First-principles data

compound  space group  functional  result  expt.
rhombohedral Cs7Sn7SbSe12  R3, rhombohedral  DFT-HSE06  computed Eg (direct) 1.85 eV; computed band gap including spin-orbit coupling 1.69 eV  -
orthorhombic Ga2SiS5  Imm2, orthorhombic  r²SCAN+rVV10  computed Eg (direct) 2.04 eV  -
perovskite CeTaN3  Pnma, orthorhombic  r²SCANh  computed Eg (direct) 1.11 eV; computed band gap including spin-orbit coupling 1.08 eV; mass density 9.62 g/cm^3; E_hull (compound itself excluded from the hull) 24 meV atom⁻¹  -
monoclinic Cs5Au5HgBi4  P2/m, monoclinic  DFT-HSE06  computed Eg (direct) 1.53 eV; computed band gap including spin-orbit coupling 1.29 eV  -
monoclinic LiAgFeNbO5  C2, monoclinic  DFT-HSE06  computed Eg (direct) 3.03 eV  -
orthorhombic Si3N4  Pnma, orthorhombic  DFT-HSE06  computed Eg (direct) 5.46 eV  Si3N4 (c (cubic), Fd-3m): band gap = 4.8 eV
triclinic Zn3InGaN4  P1, triclinic  DFT-r2SCAN  computed Eg (direct) 0.09 eV  -
orthorhombic MnSe2  Pnnm, orthorhombic  DFT-HSE06  computed Eg (direct) 0.76 eV  -